crystal, space group, case, functional, remark, isotropic ¹⁷O hyperfine coupling a [MHz], axial ¹⁷O hyperfine coupling b (A∥ = a + 2b) [MHz], quadrupole coupling eQVzz/h of ¹⁷O [MHz], net spin on the atom (in its Voronoi cell) [electrons]
quartz (SiO₂), No. 154, "substitutional As on the Si site complexed with substitutional Hf on the Si site (As_Si–Hf_Si), charge 0, spin 1/2, about C1 symmetry, nucleus: O with 1 Si at 1.63 Å, 1 As at 1.86 Å and 1 Hf at 2.84 Å, 1.86 Å from the atom with the most spin", PBEsol on HSE06 geometries, this charge is never the stable one, -108, -36.7, -5.33, 0.223